formula  symmetry  system  theory  result
CN  Pnnm  -4.5% biaxial strain in the (010) plane  PBEsol+D3  lowest optical-branch frequency at the BZ center (negative for an imaginary mode) 371.4 cm⁻¹
Y2LuFeO  P4/mmm  at 15 GPa  LDA  density of states N(E) averaged over approximately EF ± 0.2 eV 1.071 states/eV per atom; electron spin polarization in an energy window around EF -11.49 %; largest atomic spin magnetic moment 1.911 μ_B